Task: estimate the DD-r²SCAN result for Ni on Hf's site in HfSiO4 [I41/amd] (in its lowest form at each charge) (remark: not checked against measurements).
Answer: relaxation volume in charge state 0 1.3 Å³